Simulation summary

Calculations on HfO2: monoclinic HfO2 with 1 C and 2 N added, and 2 O removed, structure fa5ecd with PBEsol yield an energy referenced to the starting point of -2.52 eV.
With PBEsol, we obtain for Si: silicon with 2 N and 1 H added, in charge state +1, structure e8785a an energy referenced to the starting point of 1.44 eV.